DFT results

formula; space group; system; theory; remark; surface energy per unit area [J/m^2]
Ba2Au6AgZn(010); C2/m; 10.3 Å thick film; PBEsol; -; 0.70
alpha-TiAu(100); -; 9.9 Å thick film; HSE06; doubtful: it includes the strain energy of another functional's geometry; 2.01
Pd3Au2In2Sn; R3m; (11-20) surface, 6.6 Å film; r²SCAN; doubtful: it includes the strain energy of another functional's geometry; 0.90
TaV5W6(001); Immm; 13.0 Å thick film; r2SCAN+SOC; doubtful: it includes the strain energy of another functional's geometry; 3.20